First-principles data

* SnCdSe2 [Pmmn]: r2SCAN+rVV10 (remark: doubtful) extinction coefficient κ (λ = 589 nm) 2.052
* SnHgSe2 [Pmmn]: DFT-r2SCAN (remark: doubtful) extinction coefficient κ (λ = 589 nm) 1.660